Crystal, Space group, Theory, Remark, Formation energy per atom [eV atom⁻¹]
orthorhombic FeNi₃, Pmmn, BLYP, doubtful: it includes the strain energy of another functional's geometry, -0.05